According to PBEsol, a (100)-oriented film of Ti3GaAl2 (film thickness ca. 8 Å, Miller indices {112} in the underlying tetragonal lattice, Sn substitution at the outermost Al positions) has a ⟨dNN⟩ of 2.750 Å, a z_max − z_min of the atomic positions of 7.642 Å and a shortest interatomic distance between a substituted site and the remainder of the film of 2.827 Å.
At the MEAM (force field) level, Co3Cu4 (I4mm) shows a bulk elastic modulus of 164 GPa.